Calculated properties

rhombohedral Sb [R3̄m] / GGA-PBEsol (remark: doubtful: the k-mesh, or the interpolation on it, may be too coarse) / DOS near EF (about ±0.4 eV): 0.179 states/eV per atom
Ag5CuSn6 [R-3] / r²SCAN / DOS near EF (about ±0.4 eV): 0.360 states/eV per atom
TaNb₃AsP₃ [Pmm2], S substituting for P (S_P) (next to 6 Nb), 16.7% S / r²SCAN (remark: doubtful: the average over energy may be far from the value at the Fermi level itself, and can even change the other way) / DOS near EF (about ±0.4 eV): 0.270 states/eV per atom
Hf3Si3P8 [Imm2], Zr substituting for Hf (site 1 of 2), 1 in 6 / LDA / DOS near EF (about ±0.4 eV): 0.350 states/eV per atom
NaFe4Sb12 [Im-3] / GGA-PBEsol / DOS near EF (about ±0.4 eV): 0.711 states/eV per atom / spin polarization near EF: -56.80 % / largest single-site spin moment (m_max): 0.743 μ_B [experimental value: ordered moment 0.6 μB (filled skutterudite, powder, for Fe, 2 K, neutron diffraction)]
ε-ZrH₂ [I4/mmm], neutral H interstitial (Hᵢ), 24-atom cell / optB86b-vdW / DOS near EF (about ±0.4 eV): 0.264 states/eV per atom
MoN [P6₃/mmc] / GGA-PBE / DOS near EF (about ±0.4 eV): 0.427 states/eV per atom
A15 Nb₃Ge, neutral H interstitial defect (Hᵢ), 32-atom cell / GGA-PBE (remark: doubtful) / DOS near EF (about ±0.4 eV): 0.938 states/eV per atom
CaRuN₂ [R3m] / GGA-PBE / DOS near EF (about ±0.4 eV): 0.540 states/eV per atom
Hf2Zr3Al [R32] / GGA-PBEsol / DOS near EF (about ±0.4 eV): 0.923 states/eV per atom
InCu₃O₂ [R3̄m], Cd substituting for In (Cd_In), 1 in 4 / GGA-PBEsol / DOS near EF (about ±0.4 eV): 0.159 states/eV per atom
pyrite-type PdS₂ / GGA-PBE / DOS near EF (about ±0.4 eV): 0.571 states/eV per atom
Hf₂V₂GeSi [P4mm] / GGA-PBE / DOS near EF (about ±0.4 eV): 0.454 states/eV per atom
B2 IrAl [Pm3̄m], neutral antisite Al on the Ir sublattice (Al_Ir), 64-atom cell / GGA-PBE (remark: doubtful) / DOS near EF (about ±0.4 eV): 0.255 states/eV per atom
Y₃ScCu₄ [Im3̄m], neutral Y-site vacancy (V_Y), 32-atom cell / GGA-PBE / DOS near EF (about ±0.4 eV): 0.788 states/eV per atom
BaPtP [P2₁3] / GGA-PBE / DOS near EF (about ±0.4 eV): 0.412 states/eV per atom